Simulation summary

Formula, Symmetry, Case, Functional, Density of states within about 0.4 eV of the Fermi level [states/eV per atom]
elemental tantalum, Im-3m, -, DFT (r2SCAN), 1.241
RuNi2AgAl4, P4/mmm, "neutral Ni-on-Ag antisite defect (Ni_Ag), periodic cell with 32 atoms", DFT (PBEsol), 0.447